When the band of the bend of OH bonded to Hf and Si (mixed with the torsion of OH bonded to Si; the lower in wavenumber of 2 such; one mode per cell) at the reacting site before the step O-H* + (O)2HfCl2* → (O)3HfCl* + HCl (earlier: HfCl4 binds at O-H and loses Cl as HCl, then the grafted group loses Cl as HCl to another O-H) on OH-terminated amorphous SiO$_{2}$ (4.1 OH nm⁻²) (1.5 nm² cell) is calculated with r2SCAN+rVV10 (remark: one small patch, and a learned potential made the glass; less sure, as it couples to atoms that were held), the assigned motion's contribution to the vibrational band is 57 %.